DFT results

At the r2SCAN ΔSCF on r2SCAN+rVV10 geometries level, an O atom (bonded to 2 Si of the surface) of reacted MoO2Cl2 (split into Cl2MoO (on N) and O (on Si)) on Si(100)-2×1 surface saturated with H–Si–Si–NH2 dimers, all oriented the same way within a row (areal coverage of 0.85 per square nanometer) (remark: its lab check passed, but had no case like this; other products may be lower) shows a core-level O 1s binding energy (from the vacuum level of the adsorbate-free surface, calibrated to one measured line) of 535.56 eV.

According to r2SCAN with HSE06 band edges, F-site S in alpha-calcium difluoride (remark: this method missed its lab check on levels) has a zero phonon line (hole capture at charge -1) of 4.84 eV, a relaxation energy (hole capture at charge -1) of 1.42 eV, a mean phonon energy (hole capture at charge -1) of 46 meV, a lower bound on the Huang Rhys factor (hole capture at charge -1) of 30.7, a classical barrier to nonradiative capture (hole capture at charge -1) of 2.06 eV and an emission width at 300 K (hole capture at charge -1) of 0.71 eV.

At the rev-vdW-DF2 level, the reaction 17 CuAl2(s) + Cu(acac)2(g) → 4/3 Al2O3(s) + 10/3 Al4C3(s) + 18 CuAl(s) + 7 H2(g) (acac: acetylacetonate) (remark: this method missed its lab check, putting depositions too far uphill) shows an electronic reaction energy of -17.34 eV, a reaction free energy with each gas at 1 bar (200 °C) of -20.57 eV, a reaction free energy with each gas at 1 bar (300 °C) of -20.88 eV and a reaction free energy with each gas at 1 bar (400 °C) of -21.20 eV.

At the LDA on PBEsol geometries level, amorphous Ta2N (a-Ta2N) (from a melt-quench simulation) (remark: a learned potential made the glass) shows a density of states at the Fermi level of 0.46 states/(eV atom) and an energy above the P-3m1 crystal of 0.296 eV/atom.

At the r2SCAN level, C at the Mo(110)/β-Si3N4(0001) coincidence interface (areal solute density 1/1.05 nm⁻², commensurate 15:2 surface cells, θ = 19.5°, ε(Si3N4) = 3.6%, 1.5%) (remark: this method missed its lab check; an idealized interface, with no sites tried inside the Si3N4; the fracture surfaces are metastable; includes a transfer of charge that parted faces wouldn't have) shows a Rice-Wang change in the work of separation per solute atom (negative if embrittling) (solute on the Si3N4 fracture surface) of 2.35 eV and a change in the work of separation per area (solute on the Si3N4 fracture surface) of 0.36 J/m².

At the PBE0-D3(BJ)/SMD//B3LYP-D4 with no outer waters level, the aqueous conversion of [MoO2Cl2(H2O)2] (distorted octahedral, singlet) to [MoO2Cl2(H2O)] (trigonal bipyramidal, singlet) (balanced by liquid water) (remark: not checked against measurements) shows a standard Gibbs energy change at 25 °C of 14.7 kJ/mol.

According to r2SCAN, the 14 O atoms (those within 4 Å of the defect) at an O vacancy holding one H (charge -1; as H on metal; the missing O was bonded to 1 In, 1 Ga and 1 Zn; nearest metals Ga at 1.8 Å, Zn at 2.0 Å, In at 2.5 Å, Zn at 3.0 Å and Zn at 3.3 Å) in non-crystalline In–Ga–Zn oxide with [In]:[Ga]:[Zn] = 2:1:2 (remark: not checked against measurements; a learned potential made the glass; it may ionize in a larger cell; metals trap two of the electrons, and in HSE06 such forms are almost never as stable as charge +1; includes a lasting rearrangement of the glass; without the cell's charged background, about 0.2 eV higher per unit of positive charge) has a mean initial-state O 1s binding-energy shift (relative to the same atoms without the defect) of 0.10 eV.

At the RPBE on rescaled rev-vdW-DF2 geometries level, Ni in place of one Al atom 1.1 Å below the Al-terminated Al3Ta(110) surface (remark: the same calculation in rev-vdW-DF2 missed its lab check on pure metals) shows a substitution energy (Ni taken from ferromagnetic solid Ni, Al returned to solid Al) of 0.42 eV and a segregation energy (from the like site 4.0 Å deep, negative if this site is favored) of -0.14 eV.

At the r2SCAN level, an O atom (bonded to 1 In, 1 Ga and 1 Zn; 3.31 Å from the defect) at interstitial H (charge -1; as H on metal; nearest metals Zn at 1.8 Å, In at 1.9 Å, Zn at 2.9 Å, Ga at 3.0 Å and Zn at 3.2 Å) in non-crystalline In–Ga–Zn oxide with [In]:[Ga]:[Zn] = 1:1:2 (remark: such values missed their lab check; a learned potential made the glass; usually not the lowest form at this charge) shows a quadrupole coupling C_Q of ¹⁷O of 4.80 MHz and a field-gradient asymmetry η of 0.22.

According to transition-state theory on r2SCAN+rVV10, bis(ethylcyclopentadienyl)ruthenium adsorbed on a full inhibitor layer of benzenethiol (bound by PhSH → C6H5S* + ½ H2; 2.8 per nm²) on bare TiN(100) (1.78 nm² cell, gas at 10 Pa) (remark: not checked against measurements; with estimated vibrations) has a log10 of the equilibrium fractional coverage by the intact molecule, ignoring reactions (250 °C) of -7.4.

According to HSE06 (partly with r2SCAN force constants) + T-matrix and Boltzmann transport, C on O's site in bixbyite In2O3 (Ia-3) (charge +4, C relaxed off the site, like an interstitial beside a vacancy, no free-carrier scattering, 1e20 defects/cm³) (remark: the same calculation in r2SCAN missed its lab check on dopants that give free carriers; the change in the bonds probably reaches beyond the atoms calculated; rough, as an atom is too loosely held to be harmonic) has a mean phonon-defect scattering rate from the mass change alone (0.5 THz) of 1.7e-05 ns⁻¹, a mean phonon-defect scattering rate from the mass change alone (1 THz) of 0.00026 ns⁻¹, a mean phonon-defect scattering rate from the mass change alone (1.5 THz) of 0.0013 ns⁻¹, a mean phonon-defect scattering rate from the mass change alone (2 THz) of 0.0038 ns⁻¹, a mean phonon-defect scattering rate from the mass change alone (3 THz) of 0.014 ns⁻¹ and a mean phonon-defect scattering rate from the mass change alone (4 THz) of 0.017 ns⁻¹.

According to r2SCAN + Landauer transport, the Σ5 (740)/(810)[001] asymmetric tilt grain boundary in fcc Rh (remark: this method missed its lab check; may not be converged) has a specific resistance of 0.452 fΩ m², a mean electron reflection probability (incident from the (740) grain) of 51.4 %, a mean electron reflection probability (incident from the (810) grain) of 51.9 % and a Landauer conductance per area of 1.142 ×10¹⁵ S/m².